DFT results

An O atom (bonded to 1 Ga and 3 Zn; 2.67 Å from the defect) at interstitial H (charge +1; as a hydroxyl; nearest metals Zn at 2.5 Å, Zn at 2.5 Å, In at 2.7 Å, Ga at 3.0 Å and Ga at 3.0 Å) in amorphous phase of InGaZnO₄ (270 K/ps quench) was studied in r²SCAN (remark: such values missed their lab check; a learned potential made the glass), where its ¹⁷O C_Q equals -1.61 MHz and its η (EFG) equals 0.30.
Within HSE06 at r2SCAN's lattice, B on Si's site next to Se on Si's site in diamond cubic Si (Fd-3m) (charge +1, C3v symmetry) is found to have an average B–Si bond length (3 bonds of the defect B, 64-site supercell) of 2.084 angstrom.